Simulation summary

According to r2SCAN+U, Ge2 O7 V2 in #15 has a calculated VBM–CBM gap of 1.96 eV.
According to r2SCAN, La1 Nd1 O7 Zr2 in #74 has an elastic shear modulus of 92 GPa and an elastic modulus (E) of 234 GPa.
According to r2SCAN, Ge1 Mo1 Si1 in #153 has a formation enthalpy of -0.21 eV/atom.
According to r2SCAN, SrGa6 in P4/mmm has a total magnetic moment per atom of 0.00 μ_B/atom.
At the r2SCAN level, ScZr4B4C3 in P-3m1 shows a bulk modulus B of 219 GPa.
According to HSE06, MoGeAs in Cm has a cell volume per atom of 16.5 Å³ per atom.
According to r2SCAN, C5 Mo1 Re1 W3 in #6 has an elastic shear modulus of 302 GPa and an elastic modulus (E) of 726 GPa.
According to derived from AMSET without the carriers' screening of phonons (r2SCAN's bands fitted to HSE06's, with spin-orbit coupling), and from the phonons' Boltzmann equation (r2SCAN+rVV10), As4 Si1 Sn1 Zn2 in #121 (temperature: 300) has a maximum n-type thermoelectric figure of merit at 900 K (κ<sub>L</sub> scaled from 300 K) of 0.51.
At the r2SCAN+rVV10 level, Bi4 Ni1 Te3 in #160 shows a ρ<sub>calc</sub> of 8.75 g/cc, a ΔE vs. competing phases of 136 meV atom⁻¹, a cohesive energy per atom of 2.87 eV/atom and a density of states at the Fermi level of 0.035 per eV per atom.
At the r2SCAN level, Al5 Si1 Zr2 (012) in #11 shows a work function φ of 4.35 eV.
According to r2SCAN, the (110) surface of CaGa2O4 in Pna21 has an ionization potential of 6.08 eV.
According to r2SCAN, Ag1 Hf1 Ir2 Mg2 in #123 has a formation enthalpy of -0.66 eV/atom.
At the r2SCAN+U level, Cr3 O5 in #2 shows a total magnetic moment per atom of 0.00 μ_B/atom.
According to r2SCAN, Au3 Ga2 Lu1 O6 in #193 has a formation enthalpy of -1.65 eV/atom.
At the PBEsol level, Ir5 Li3 Ni1 Zn1 in #8 shows an elastic shear modulus of 82 GPa and an elastic modulus (E) of 216 GPa.
At the r2SCAN level, Al5 Ba4 Ga1 O16 W1 (100) in #119 shows a surface formation energy of 1.11 J m⁻².